Calculated properties

ωB97X-D3(BJ) predicts that gaseous Co(tBu-dad)2⁺ (triplet, cation of: bis(1,4-di-tert-butyl-1,4-diazabutadiene)cobalt) has a zero-point energy of 15.915 eV. ωB97X-D3(BJ) gives gaseous SeMePh (name: methyl(phenyl)selenium) a zero-point energy of 3.530 eV. ωB97X-D3(BJ) predicts that gaseous Hf(OMe)4(thf) (name: tetramethoxo(tetrahydrofuran)hafnium) has a zero-point energy of 7.790 eV. ωB97X-D3(BJ) gives gaseous MoCl5(py) (name: pentachloro(pyridine)molybdenum) a zero-point energy of 2.707 eV.